When HCOOH* dissociation into HCO* and OH* on O-precovered Ru(0001) (5.9 O/nm²) (surface cell area 1.02 nm²) is calculated with harmonic transition-state theory on rev-vdW-DF2 (remark: this method missed its lab check on clean surfaces' barriers; the barrier may be too high, as the path starts above the reactants' lowest state), the log10 of the rate constant of the forward reaction in s⁻¹ at 200 °C is 3.8, the log10 of the rate constant of the forward reaction in s⁻¹ at 300 °C is 5.2, the log10 of the rate constant of the forward reaction in s⁻¹ at 400 °C is 6.3 and the log10 of the reverse reaction rate per site in s⁻¹ at unit coverages and 300 °C is 5.9. We ran harmonic transition-state theory on rev-vdW-DF2 on Ir(CH2CHCH2)(CO)3* dissociation into Ir(CO)3* and CH2CHCH2* on O-precovered Ir(211) (7.7 O/nm²) (surface cell area 1.82 nm²) (remark: this method missed its lab check on clean surfaces' barriers; an adsorbed state may be short-lived; it may split as it lands; the barrier may be too high, as the path starts above the reactants' lowest state; a lower path may have been missed; may be too fast, as any rise to the separated fragments isn't counted) and found that its log10 of the rate constant of the forward reaction in s⁻¹ at 200 °C is 2.8, its log10 of the rate constant of the forward reaction in s⁻¹ at 300 °C is 4.5 and its log10 of the rate constant of the forward reaction in s⁻¹ at 400 °C is 5.7.